Calculated properties

With PBE0-D3(BJ)//ωB97X-D3(BJ), we obtain for the gas-phase dissociative electron attachment e⁻ + Me2NNH2 → CH3N(CH2)NH2 + H⁻ (parent molecule: 1,1-dimethylhydrazine) (remark: not checked against measurements) a thermochemical reaction threshold ΔE(0 K) of 3.18 eV.

With HSE06 ΔSCF on r2SCAN geometries, we obtain for a complex of Al incorporated on the Hf sublattice and Al incorporated on the Hf sublattice in monoclinic HfO2 [P21/c] (charge 0, atom: O with 1 O at 1.48 Å, 1 Al at 1.86 Å and 1 Hf at 2.36 Å, 1.9 Å from the defect) (remark: such values missed their lab check) an O 1s core-level shift relative to the same site in the perfect crystal of 2.03 eV and an O 1s BE shift referenced to the mean over O sites in the pristine host of 2.29 eV.

Calculations on wurtzite AlN co-doped with Mg (16.7% of cation sites) and Si (16.7% of cation sites) ((0001)-oriented film at +2% biaxial strain, single Al32Mg8Si8N48 special quasirandom structure) with r2SCAN+rVV10 yield an average effective coordination number of N of 3.7 and a mean bond distance of N to its bonded neighbours of 1.886 Å.

With HSE06 on r2SCAN geometries, we obtain for an O atom (bonded to 1 In and 2 Ga; 2.99 Å from the defect) at interstitial H (charge -1; as a hydroxyl; nearest metals In at 2.6 Å, In at 2.8 Å, In at 2.9 Å, Ga at 3.0 Å and In at 3.1 Å) in a-InGaZnO (In:Ga:Zn = 2:2:1) (remark: such values missed their lab check; a learned potential made the glass; the structure isn't a minimum in HSE06; metals trap two of the electrons, and in HSE06 such forms are almost never as stable as charge +1; includes a lasting rearrangement of the glass) a ¹⁷O quadrupolar coupling constant C_Q of 5.70 MHz.

Calculations on the reaction O-H* + PH3 → O-PH2* + H2 on dried amorphous SiO2, with strained, exposed Si and 1.4 free OH per nm² (1.45 nm² cell, gas at 10 Pa) with transition-state theory on r2SCAN+rVV10 (remark: this method missed its lab check on sticking probabilities; one patch of a glass that a learned potential made; other bonds change too; the slab has a lower form; with estimated vibrations) yield a log10(r_net / s⁻¹) per site at 150 °C, competing reactions neglected of -31.0, a log10(r_net / s⁻¹) per site at 250 °C, competing reactions neglected of -25.1, a log10(r_net / s⁻¹) per site at 350 °C, competing reactions neglected of -21.0 and a log10(r_net / s⁻¹) per site at 450 °C, competing reactions neglected of -18.1.

With r2SCAN, we obtain for an O atom (bonded to 2 In and 1 Ga; to 2 In and 2 Ga without the defect; 3.04 Å from the defect) at interstitial H (charge -1; as H on metal; nearest metals In at 1.9 Å, In at 2.3 Å, Ga at 3.2 Å, In at 3.2 Å and In at 3.3 Å) in amorphous InGaZnO4 of low density (5.53 g/cm³) (remark: such values missed their lab check; a learned potential made the glass; usually not the lowest form at this charge) a ¹⁷O quadrupolar coupling constant C_Q of 4.17 MHz and a η_Q of 0.31.

With r2SCAN+rVV10//PBE0-D3(BJ), we obtain for the gas-phase reaction Al(N(CH3)2)Br2 → AlBr2 + N(CH3)2 (remark: not checked against measurements) a molar enthalpy of reaction at 298 K of 353.8 kJ/mol.

With r2SCAN molecular dynamics, we obtain for one impact of a neutral 6.8 eV Xe atom on clean (111) surface of platinum (polar angle of incidence 45°, impact parameters of 1.72 Å and 1.99 Å with respect to two first-layer Pt atoms, surface temperature 0 K, depth counted downward from the top host atom) (remark: one trajectory, not a mean) a kinetic energy of the target slab 1.3 fs into the simulation of 0.00 eV, a kinetic energy of the target slab 24 fs into the simulation of 0.00 eV, a kinetic energy of the target slab 44.4 fs into the simulation of 0.00 eV, a kinetic energy of the target slab 64.9 fs into the simulation of 0.00 eV, a kinetic energy of the target slab 85.7 fs into the simulation of 0.01 eV and a kinetic energy of the target slab 108.5 fs into the simulation of 0.36 eV.